| formula | space group | functional | CBM effective mass [m0] |
|---|---|---|---|
| CrMg30O32Sr | #123 | r2SCAN+U | 0.42 |
| farringtonite-type Co3O8P2 | - | r2SCAN+U | 34.00 |
| C7H14Cl2O3 | Pmn21 | r2SCAN+rVV10 | 5.30 |
| FSe | #1 | r2SCAN+rVV10 | 1.30 |
| AsBrNa6O5 | #216 | DFT-r2SCAN | 0.42 |
| C5H12CdCl3N | #9 | r2SCAN+rVV10 | 0.90 |
| Bi2CsK2Rb3 | #156 | r2SCAN+rVV10 | 0.14 |
| AuGaS2 | #122 | DFT-r2SCAN | 0.10 |
| Mn3O7Zn | #148 | r2SCAN+U | 1.90 |
| Br8Na2PuSr | #10 | r2SCAN+rVV10 | 17.00 |
| CeIn2PuSe4 | #10 | r2SCAN+rVV10 | 8.00 |
| CuO6Sr2Ta | #225 | DFT-r2SCAN | 3.00 |
| CsPuSnTe3 | #11 | r2SCAN+rVV10 | 23.00 |
| Cl4OReTl | #12 | r2SCAN+rVV10 | 0.80 |
| Ag5Br2F5 | #2 | DFT-r2SCAN | 2.90 |
| Sr5Ca3Mn7TiO24 | Cm | r2SCAN+U | 0.48 |
| RbTmMo2O8 | C2/c | DFT-r2SCAN | 4.60 |
| C4H4FN3O | #14 | r2SCAN+rVV10 | 3.80 |
| AlFO | #62 | DFT-r2SCAN | 0.47 |
| Hf2ON2 | C2/m | DFT-r2SCAN | 1.80 |
| K2Ga2Se3 | C2/m | r2SCAN+rVV10 | 0.29 |
| Y2NiTiO6 | R3 | r2SCAN+U | 7.10 |
| ordered Hg0.25Cd0.75Te | #121 | r2SCAN+rVV10 | 0.07 |
| Cs2In9Rb | #119 | DFT-r2SCAN | 0.13 |